Crystal  Method  Remark  Electronic reaction energy ΔE<sub>r</sub> [eV]  Reaction free energy at 200 °C with each gas at 1 bar [eV]  Reaction free energy at 300 °C with each gas at 1 bar [eV]  Reaction free energy at 400 °C with each gas at 1 bar [eV]
conversion of one RuO<sub>4</sub>(g) with 4 HCHO(g) to Ru(s), releasing 4 CO<sub>2</sub>(g) and 4 H<sub>2</sub>(g)  r2SCAN+rVV10//rev-vdW-DF2  this method missed its lab check, putting depositions too far uphill  -8.33  -10.12  -10.41  -10.71
reaction 2 MoOF4(g) + 3/2 CH3OH(g) → Mo(s) + MoO2F2(g) + 3/2 CO(g) + 6 HF(g)  RPBE//rev-vdW-DF2  this method missed its lab check, putting depositions too far uphill  3.95  0.35  -0.34  -1.03